Co$_3$FeSi$_4$ (R3, rhombohedral) by LDA (remark: doubtful) -> mean density of states in a window of roughly ±0.4 eV centred on E$_F$ 0.569 states/eV per atom, DOS spin polarization near E$_F$ -16.94 %
WMoZrN$_3$ (Cmc2$_1$, orthorhombic) by LDA -> mean density of states in a window of roughly ±0.4 eV centred on E$_F$ 0.303 states/eV per atom
CaTi2S4 (P2/m) by vdW-DF2 -> mean density of states in a window of roughly ±0.4 eV centred on E$_F$ 0.732 states/eV per atom
Hf$_3$CN$_2$ (P$\bar{3}$m1, trigonal), point defect P$_\text{C}$, 1 in every 4 substituted by PBE -> mean density of states in a window of roughly ±0.4 eV centred on E$_F$ 0.293 states/eV per atom